Computed values

Calculations on a Mg-for-Ca substitution (Mg_Ca) in cubic CaRh2 [Fd-3m, cubic] (1-in-8 replacement) with DFT (PBEsol) (remark: doubtful) yield a ΔE_sub of 0.40 eV.
With r2SCAN+D3(BJ), we obtain for a Sb-for-Te substitution (Sb_Te) (site 1 of 3) in monoclinic In4SSe2Te3 [Cm, monoclinic] (1-in-9 replacement) a ΔE_sub of 1.18 eV.
With hybrid DFT (HSE06), we obtain for a Ge-for-Ru substitution (Ge_Ru) in hexagonal B3Ru2 [P63/mmc, hexagonal] (1-in-16 replacement) a ΔE_sub of 5.51 eV.
Calculations on a Hf-for-Zr substitution (Hf_Zr) (15-fold site) in orthorhombic IrNZr3 [Cmcm, orthorhombic] (1-in-18 replacement) with vdW-DF-cx (remark: doubtful: it includes the strain energy of another functional's geometry) yield a ΔE_sub of -0.06 eV.
With MACE-MPA-0 (machine-learned potential), we obtain for Ti substituting for Sc (site 2 of 3) in Sc5Ir6Sn [C2/m] (1 in 10) a ΔE_sub of 0.54 eV.
Calculations on an As-for-Te substitution (As_Te) in monoclinic Cu2GeHgSe2Te2 [C2, monoclinic] (1-in-8 replacement) with hybrid DFT (HSE06) yield a ΔE_sub of 1.01 eV.
With BEEF-vdW, we obtain for a vanadium-for-Ta substitution (10-fold site) in tetragonal Ni3Ta2 [P4/nmm, tetragonal] (1-in-16 replacement) (remark: doubtful: it includes the strain energy of another functional's geometry) a ΔE_sub of 0.51 eV.
Calculations on a Si-for-Ga substitution (Si_Ga) (site 2 of 3) in orthorhombic AlAs8Ga7 [Fmm2, orthorhombic] (1-in-14 replacement) with BEEF-vdW (remark: doubtful: it includes the strain energy of another functional's geometry) yield a ΔE_sub of 1.16 eV.
Calculations on a Se-for-Te substitution (Se_Te) in trigonal Pd6SnTe2 [P31m, trigonal] (1-in-12 replacement) with hybrid DFT (HSE06) yield a ΔE_sub of 0.33 eV.
With hybrid DFT (HSE06), we obtain for an Y-for-Mo substitution (Y_Mo) in hexagonal Ir3Mo [P63/mmc, hexagonal] (1-in-6 replacement) a ΔE_sub of -0.68 eV.
With r2SCAN+SOC, we obtain for Ag substituting for Ir (14-fold site) in Sc2Ir5P2 [P4/mmm] (1 in 20) (remark: doubtful: it includes the strain energy of another functional's geometry) a ΔE_sub of 0.54 eV.
With DFT (PBEsol), we obtain for a Zn-for-Pt substitution (Zn_Pt) in tetragonal Al2NiPt [I-4m2, tetragonal] (1-in-9 replacement) a ΔE_sub of 1.68 eV.
With DFT (r2SCAN), we obtain for a Lu-for-Y substitution (Lu_Y) in cubic AlOY3 [Pm-3m, cubic] (1-in-24 replacement) a ΔE_sub of 0.18 eV.
With hybrid DFT (HSE06), we obtain for a Li-for-Mg substitution (Li_Mg) (site 2 of 3) in tetragonal Ba2Ga3InMg4 [P-4m2, tetragonal] (1-in-16 replacement) (remark: doubtful: it includes the strain energy of another functional's geometry) a ΔE_sub of 0.44 eV.
Calculations on a Pb-for-Al substitution (Pb_Al) in hexagonal Al2LaPt3 [P6/mmm, hexagonal] (1-in-12 replacement) with r2SCAN+SOC (remark: doubtful: it includes the strain energy of another functional's geometry) yield a ΔE_sub of 2.70 eV.
Calculations on a Se-for-Te substitution (Se_Te) (site 1 of 2) in rhombohedral InSbTe2 [R3m, rhombohedral] (1-in-14 replacement) with DFT (r2SCAN) yield a ΔE_sub of -0.26 eV.